At the r2SCAN meta-GGA level, TaNbIn (space group I4mm, #107) shows a mean interband ε2 from 800 to 2500 nm of 27.
According to r2SCAN meta-GGA, PmZnSbO (space group P4/nmm, #129) (remark: 4f levels left out) has an energy above hull of 0.0 meV/atom, a density of 7.05 g/cm³ and a formation energy with spin-orbit coupling of -1.853 eV/atom.